Calculated properties

In4GaTe5 (Immm), (001) surface, 10.8 Å film
functional: r2SCAN
specific surface energy: 0.33 J m⁻²

TaSe₃ (P2₁/m, #11), strontium atom occupying a tantalum lattice site (site 1 of 2), substituted fraction x = 1/12
functional: HISS
density of states within about 0.4 eV of the Fermi energy: 0.093 states/eV per atom

CrSbS₃ (Pnma, #62), (0 0 1) surface plane, 6.3 Å slab
functional: mBEEF
ionisation energy: 5.55 eV

Nb₁₀Si₆C (P3̄1m, #162), neutral antisite silicon on the niobium sublattice (site 1 of 3), 34-atom supercell, referenced to the pure elements
functional: PBEsol
E_form: 1.36 eV

Zr₃NO (R3̄, #148), (0001) surface plane, 20.8 Å slab
functional: PBEsol
E_vac − EF: 4.11 eV

Ag₆Al (I4/mmm, #139), (0 0 1) surface plane, 13.5 Å slab
functional: PBEsol
calculated band-gap energy: 0.00 eV

Ta2Nb4CN5 (C2/m)
functional: r2SCAN
density of states within about 0.4 eV of the Fermi energy: 0.275 states/eV per atom

YFe₂GeP (I4mm, #107)
functional: LDA
density of states within about 0.2 eV of the Fermi energy: 0.564 states/eV per atom

CsBH4, (001) film, about 14 Å thick (on the ordered crystal's own axes)
functional: HISS
ionisation energy: 7.83 eV

Mg2GeO4 (Imma)
functional: r2SCAN
a-axis length: 5.871 Å
lattice parameter b: 5.891 Å
length of lattice vector c: 8.355 Å

Tl₄InI₅, (010) slab, thickness ~10 Å, Au replacing the outermost In atoms
functional: HSE06
ionisation energy: 5.43 eV

SnGeSeTe (R3m, #160), (112̄0) surface plane, 6.3 Å slab
functional: r2SCAN
ionisation energy: 4.92 eV

FePd6In (P4/mmm), Ru substituting for Fe, 1 in 4
functional: r2SCAN+rVV10
remark: doubtful: it includes the strain energy of another functional's geometry
ΔE_sub: 1.03 eV

BaNi₃Zn₂ (P6/mmm, #191)
functional: HSE06
elastic stiffness coefficient c33: 162.2 GPa
elastic stiffness coefficient c44: 45.90 GPa
isotropic Poisson ratio (VRH): 0.287

ScAl₅N₆ (P3m1, #156), indium atom occupying an aluminum lattice site (site 1 of 5), substituted fraction x = 1/20
functional: r2SCAN
ΔE_sub: 3.44 eV

Na₂LaTlI₆ (R3, #146), neutral antisite lanthanum on the sodium sublattice (site 2 of 2), 30-atom supercell, referenced to the pure elements
functional: MS0
remark: doubtful: it includes the strain energy of another functional's geometry
E_form: 1.07 eV